First-principles data

| crystal | space group | method | result |
|---|---|---|---|
| Ca3SrSe4 | Cmmm | r2SCAN and r2SCAN+rVV10 | high-frequency dielectric constant 5.01; ionic part of the relative permittivity 5.83; refractive index 2.24; birefringence 0.001; normal-incidence reflectance below the band gap 0.146; electronic contribution to the polarizability 29.4 Å³ per formula unit |
| C4H8Br2CdN8 | P21/c | HSE06 | high-frequency dielectric constant 2.99; refractive index 1.73; birefringence 0.301; normal-incidence reflectance below the band gap 0.072; electronic contribution to the polarizability 26.2 Å³ per formula unit |
| Zr3K2OF12 | R-3m | r2SCAN | high-frequency dielectric constant 2.49; ionic part of the relative permittivity 7.29; refractive index 1.58; birefringence 0.030; normal-incidence reflectance below the band gap 0.050; electronic contribution to the polarizability 19.5 Å³ per formula unit |
| NH4NaMnP2O7·3H2O | Cc | r2SCAN+U and HSE06 | high-frequency dielectric constant 2.42; ionic part of the relative permittivity 4.21; refractive index 1.56; birefringence 0.004; normal-incidence reflectance below the band gap 0.047; electronic contribution to the polarizability 17.0 Å³ per formula unit |
| Cr2PdSrO8 | P-3 | HSE06 | high-frequency dielectric constant 4.44; refractive index 2.11; birefringence 0.187; normal-incidence reflectance below the band gap 0.127; electronic contribution to the polarizability 22.2 Å³ per formula unit |
| YInB2O6 | R-3 | HSE06 | high-frequency dielectric constant 3.18; refractive index 1.78; birefringence 0.088; normal-incidence reflectance below the band gap 0.079; electronic contribution to the polarizability 11.2 Å³ per formula unit |
| PbCs2Cl6 | Fm-3m | r2SCAN and r2SCAN+rVV10 | high-frequency dielectric constant 3.16; ionic part of the relative permittivity 2.34; refractive index 1.78; birefringence 0.000; normal-incidence reflectance below the band gap 0.079; electronic contribution to the polarizability 27.8 Å³ per formula unit |
| InCuGeSe4 | I-4 | r2SCAN and r2SCAN+rVV10 | high-frequency dielectric constant 8.48; ionic part of the relative permittivity 2.59; refractive index 2.91; birefringence 0.051; normal-incidence reflectance below the band gap 0.239; electronic contribution to the polarizability 30.0 Å³ per formula unit |